{"compound": "SiH3Cl adsorbed on bare anatase TiO2(101)", "system": "coverage 0.86 per nm², intact", "method": "ωB97M-V//r2SCAN+rVV10", "remark": "not checked against measurements; at best metastable, as a reacted form is lower in r2SCAN+rVV10", "E_slab+ads − E_slab − E_ads,free [eV]": -0.60}